{"compound": "rhombohedral BaTiO3", "space_group": "R3m, no. 160", "system": "As dopant on an O site", "method": "DFT-HSE06", "distance from the As atom to its nearest neighbour, O (charge +7) [Å]": 1.69, "displacement of the As atom from the lattice site (charge +7) [Å]": 1.16}